DFT results

Calculations on Ti2CN (R-3m) with r2SCAN yield a density of 5.16 g/cm³, a formation energy ΔE_cp relative to the most competing phases of 8 meV atom⁻¹, a cohesive energy E_c of 6.93 eV per atom and a N(E_F) of 0.33 per eV per atom.
Calculations on PdSbTe (P213) with RPBE (remark: on (100)) yield a double-layer capacitance (RPBE) of 14.9 μF/cm² and an E_pzc from RPBE of -0.23 V.
Calculations on Zn₃₂Ta₁₅VO₇₂ (P3) with HSE06 yield a calculated band gap in the presence of spin-orbit coupling of 3.93 eV.
Calculations on PbMg₇Hg₄Zn₄S₁₆ (I-4) with r²SCANh yield a magnetic moment per atom of 0.00 μ_B/atom.
With r2SCAN, we obtain for Mg2ScCr3S8 (R-3m) (remark: the magnetic order is undecided) a largest local moment of 2.79 μ_B, a net magnetization of 0.38 T and an energy of the lowest non-ferromagnetic order relative to the ferromagnetic state of -2 meV per magnetic atom.
With r²SCAN+U, we obtain for Cs₃CaCu₄(SO₄)₈ (P1) (remark: the magnetic order is undecided) a magnetic moment per atom of 0.06 μ_B/atom.
Calculations on Sc₅S₇ (C2/m) with r²SCAN+rVV10 yield a shear modulus G of 49 GPa and a Young's modulus (Y) of 126 GPa.
Calculations on β-lead(II) tellurite(100) with r²SCAN+rVV10 yield an ionisation energy of 5.88 eV.
With r2SCAN, we obtain for CaMnFeGe₂ (I-4m2) a magnetic moment per atom of 0.00 μ_B/atom.
Calculations on CaGd2Ni2Sn7 (Cmmm) with r2SCAN yield a largest local moment of 7.20 μ_B, a net magnetization of 0.00 T, an unsigned degree of spin polarisation at E_F of 0.00 % and an energy of the lowest non-ferromagnetic order relative to the ferromagnetic state of -5 meV per magnetic atom.
Calculations on the (352) face of vysotskite (palladium monosulfide) with r2SCAN (remark: may be polar) yield an E_surf of 0.98 J/m².
Calculations on PrPd₃O₄ (Pm-3n) with r2SCAN yield a formation enthalpy of -1.51 eV per atom.
With r²SCAN+rVV10, we obtain for Ag₂BeSnTe₄ (I-42m) a formation enthalpy of -0.18 eV per atom.
Calculations on Sr2HfO4 (P42/ncm) with HSE06 yield a calculated smallest direct gap of 5.49 eV.
Calculations on Ag₂CuPS₄ (I-4) with HSE06 yield an average volume per atom of 20.3 Å3/atom.
With r2SCAN, we obtain for Bi₇ScSb₈O₃₂ (C2) a calculated bandgap energy of 3.30 eV.